Simulation summary

| Formula | Symmetry | Method | Result |
|---|---|---|---|
| Na2OH6F6 | #14 | HSE06+D3 | calculated minimum direct band gap 9.01 eV; volumetric mass density 1.96 g/cm^3 |
| Rb3K3Ag2O2 | #166 | HSE | calculated minimum direct band gap 1.27 eV |